According to r2SCAN+rVV10, monoclinic Y$_4$As$_2$TeSe (space group P2/m) has a formation energy of -1.87 eV per atom.
At the r²SCAN level, hexagonal MgHf$_4$InC$_2$ (space group P-6m2) shows a formation energy of -0.68 eV per atom.
At the r²SCAN level, orthorhombic Zr$_2$PtZn (space group Amm2) shows a formation energy of -0.71 eV per atom.
According to r2SCAN+rVV10, BaTcO4Br (space group C2/m) has a formation energy of -2.06 eV per atom.
According to r²SCAN, tetragonal Fr$_3$OsF$_7$ (space group P4/mbm) has a formation energy of -2.55 eV per atom.
At the r²SCAN level, tetragonal Fe$_2$Co (space group I4/mmm) shows a formation energy of -0.17 eV per atom.
At the r²SCAN level, tetragonal Sr$_5$Mg$_3$ (space group P4/mmm) shows a formation energy of -0.03 eV per atom.
At the r2SCAN+U level, Co2Mn3Ti(PO4)6 (space group P1) shows a formation energy of -2.32 eV per atom.
According to r2SCAN+rVV10, monoclinic C$_2$H$_4$F$_2$O$_6$Pb$_2$S$_2$ (space group C2/c) has a formation energy of -1.24 eV per atom.
According to r²SCAN, orthorhombic Zr$_3$GaC (space group Cmcm) has a formation energy of -0.78 eV per atom.
At the r²SCAN level, monoclinic ZrTiPt$_2$Sn$_2$ (space group Pm) shows a formation energy of -1.03 eV per atom.
According to r²SCAN, trigonal CaY$_2$Se$_3$ (space group P-3m1) has a formation energy of -2.12 eV per atom.
At the r2SCAN+rVV10 level, monoclinic Au$_4$GaBi$_5$ (space group C2/m) shows a formation energy of 0.04 eV per atom.
At the r²SCAN level, LaYAgGa (space group F-43m) shows a formation energy of -0.47 eV per atom.
At the r2SCAN+U level, LaPuCl6 (space group P-6) shows a formation energy of -2.62 eV per atom.
According to r²SCAN, orthorhombic Ca$_6$Si$_2$Sb (space group Immm) has a formation energy of -0.63 eV per atom.
According to r²SCAN, orthorhombic OsB$_2$ (space group Pmmn) has a formation energy of -0.23 eV per atom.
At the r2SCAN+rVV10 level, cubic Lu$_2$ZnSe$_4$ (space group Fd-3m) shows a formation energy of -1.70 eV per atom.
According to r²SCAN, hexagonal PrAgSn (space group P6$_3$mc) has a formation energy of -0.69 eV per atom.
At the r²SCAN level, TlNpSbO6 (space group Imma) shows a formation energy of -2.08 eV per atom.
According to r²SCAN, Yb4O4Se3 (space group C2/m) has a formation energy of -2.73 eV per atom.
According to r²SCAN, hexagonal Ca$_2$Ti$_3$O$_8$ (space group P6$_3$mc) has a formation energy of -3.31 eV per atom.
At the r2SCAN+rVV10 level, rhombohedral Sb$_2$PoSe$_2$ (space group R3m) shows a formation energy of -0.21 eV per atom.
At the r²SCAN level, cubic In$_3$Al$_5$O$_{12}$ (space group Ia-3d) shows a formation energy of -2.71 eV per atom.
At the r2SCAN+rVV10 level, triclinic C$_8$H$_{26}$O$_4$Pt$_2$ (space group P-1) shows a formation energy of -0.28 eV per atom.
At the r²SCAN level, cubic Cu$_8$SeS$_5$ (space group F-43m) shows a formation energy of -0.20 eV per atom.
According to r²SCAN, cubic MgZr$_6$In (space group Pm-3) has a formation energy of -0.09 eV per atom.
According to r2SCAN+rVV10, monoclinic AgTcCl$_6$ (space group C2/m) has a formation energy of -0.85 eV per atom.
At the r2SCAN+rVV10 level, monoclinic C$_4$H$_7$N$_3$O$_2$S (space group P2/c) shows a formation energy of -0.45 eV per atom.
According to r2SCAN+rVV10, C10H13NO6 (space group P1) has a formation energy of -0.49 eV per atom.
At the r²SCAN level, monoclinic K$_3$LiPd$_2$O$_6$ (space group C2/m) shows a formation energy of -1.21 eV per atom.
At the r2SCAN+U level, Rb3Mn2F7 (space group I4/mmm) shows a formation energy of -3.02 eV per atom.